clean (100) surface of TiN, reaction RuO4 → RuO3* + O* at a full inhibitor layer of octylphosphonic acid (bound by OctPO3H2 → PC8H18O3* + ½ H2; 5.0 per nm²), surface cell area 1.78 nm², p = 10 Pa by transition-state theory on r2SCAN+rVV10 (remark: not checked against measurements; a lower path may exist; from a constrained structure, not a true saddle; its electronic state is in doubt; other bonds change too; the top is only an upper limit; the top may be a constrained point on the way into the layer; with estimated vibrations) => lg(A/s⁻¹) for the forward reaction of the adsorbed reactant, T = 250 °C 13.5
pristine W(110), reaction AlMe2(OiPr) → AlMe(OiPr)* + Me* (AlMe2(OiPr) = isopropoxodimethylaluminium) at a full inhibitor layer of aniline (bound by aniline → C6H6N* + ½ H2; 2.7 per nm²), surface cell area 1.48 nm², p = 10 Pa by transition-state theory on r2SCAN+rVV10 (remark: not checked against measurements; an unconfirmed saddle; the inhibitors move aside, over an unknown barrier; the top may be a constrained point on the way into the layer; with estimated vibrations) => lg(A/s⁻¹) for the forward reaction of the adsorbed reactant, T = 250 °C 13.1, log10 of the rate constant from the adsorbed state in s⁻¹ at 250 °C 1.9
amorphous HfO2 surface with an OH density of 6.7 nm⁻², reaction O-H* + Hf(NEtMe)4 → O-Hf(NEtMe)3* + HNEtMe (Hf(NEtMe)4 = tetrakis(ethylmethylamido)hafnium) at a full inhibitor layer of ethanol (bound by EtOH + OH* → C2H5O* + H2O; 5.9 per nm²), less one molecule per cell,, surface cell area 1.19 nm², p = 10 Pa by transition-state theory on r2SCAN+rVV10 (remark: not checked against measurements; crowded by its periodic images; one patch of a glass that a learned potential made; with estimated vibrations) => lg(A/s⁻¹) for the forward reaction of the adsorbed reactant, T = 250 °C 9.4, log10 of the rate constant from the adsorbed state in s⁻¹ at 250 °C -11.1
pristine Cu(111), reaction [C8H18O3P]* + HfCl4 → Cl* + [C8H18O3P]HfCl3* at a full inhibitor layer of octylphosphonic acid (bound by OctPO3H2 → PC8H18O3* + ½ H2; 5.4 per nm²), surface cell area 1.48 nm², p = 10 Pa by transition-state theory on r2SCAN+rVV10 (remark: not checked against measurements; a higher saddle may lie on the way; from a constrained structure, not a true saddle; the top is only an upper limit; the top may be a constrained point on the way into the layer; with estimated vibrations) => lg(A/s⁻¹) for the forward reaction of the adsorbed reactant, T = 250 °C 12.7
pristine Ru(0001), reaction [C7H8N]* + Ru(tmm)(CO)3 → [C7H8N]Ru(tmm)(CO)2* + CO (Ru(tmm)(CO)3 = tricarbonyl(trimethylenemethane)ruthenium) at a full inhibitor layer of p-toluidine (bound by toluidine → C7H8N* + ½ H2; 1.9 per nm²), surface cell area 1.57 nm², p = 10 Pa by transition-state theory on r2SCAN+rVV10 (remark: not checked against measurements; an unconfirmed saddle; with estimated vibrations) => lg(A/s⁻¹) for the forward reaction of the adsorbed reactant, T = 250 °C 12.5, log10 of the rate constant from the adsorbed state in s⁻¹ at 250 °C -2.1
H-terminated Si(110) (one H per top-layer Si atom), reaction Si-H* + HfCp(NMe2)3 → Si-Hf(NMe2)3* + CpH (HfCp(NMe2)3 = (cyclopentadienyl)tris(dimethylamido)hafnium), surface cell area 1.25 nm², p = 10 Pa by transition-state theory on r2SCAN+rVV10 (remark: this method missed its lab check on sticking probabilities; with estimated vibrations) => lg(A/s⁻¹) for the forward reaction of the adsorbed reactant, T = 250 °C 12.4, log10 of the rate constant from the adsorbed state in s⁻¹ at 250 °C -10.2
amorphous SiO2 surface with an OH density of 4.1 nm⁻², reaction O-H* + Si(NCO)4 → O-Si(NCO)3* + HNCO at a full inhibitor layer of (dimethylamino)trimethylsilane (bound by SiMe3(NMe2) + H* → SiC3H9* + C2H7N; 2.8 per nm²), surface cell area 1.45 nm², p = 10 Pa by transition-state theory on r2SCAN+rVV10 (remark: not checked against measurements; one patch of a glass that a learned potential made; the slab has a lower form; with estimated vibrations) => lg(A/s⁻¹) for the forward reaction of the adsorbed reactant, T = 250 °C 10.0, log10 of the rate constant from the adsorbed state in s⁻¹ at 250 °C -14.3
hydroxylated monoclinic ZrO2(-111), with 4.5 bridging OH per nm², carrying the product of Ru(chd)(CO)3 → Ru(chd)(CO)2* + CO, reaction Ru(chd)(CO)2* + H2 → Ru(chd)(CO)(H2)* + CO, 1.33 nm² cell, gas at 10 Pa by transition-state theory on r2SCAN+rVV10 (remark: not checked against measurements) => lg(A/s⁻¹) for the forward reaction of the adsorbed reactant, T = 250 °C 12.4, log10 of the rate constant from the adsorbed state in s⁻¹ at 250 °C -1.1
dimerized Ge(100)-(2×1) surface saturated with one H atom per dimer atom, reaction Ge-H* + Si2H6 → Ge-SiH3* + SiH4, surface cell area 1.28 nm², p = 10 Pa by transition-state theory on r2SCAN+rVV10 (remark: this method missed its lab check on sticking probabilities; other bonds change too; with estimated vibrations) => lg(A/s⁻¹) for the forward reaction of the adsorbed reactant, T = 250 °C 13.3, log10 of the rate constant from the adsorbed state in s⁻¹ at 250 °C -6.2
amorphous WO3 with 4.1 OH per nm² (a model of tungsten's native oxide), carrying the product of Mo(PhEt)2 → Mo(PhEt)* + PhEt, reaction Mo(PhEt)* + H2 → MoH(PhEt·H)*, surface cell area 1.46 nm², p = 10 Pa by transition-state theory on r2SCAN+rVV10 (remark: not checked against measurements; a higher saddle may lie on the way; a lower path may exist; one patch of a glass that a learned potential made; the precursor's own reaction is doubtful; with estimated vibrations) => lg(A/s⁻¹) for the forward reaction of the adsorbed reactant, T = 250 °C 12.6, log10 of the rate constant from the adsorbed state in s⁻¹ at 250 °C 5.7